First-principles data

crystal & theory & Cd-C distance to the leaving ligand in the reactant [Å] & total Wiberg-Mayer bond order to the leaving ligand & relaxed force constant of the bond that breaks [N/m] & Bader charge on the leaving ligand in the reactant [e] & electronic dissociation energy to unrelaxed fragments [kJ/mol] \\
\hline
the gas-phase reaction CdEt → Cd + Et & PBE0-D3(BJ) & 2.295 & 0.58 & 57 & -0.22 & 54 \\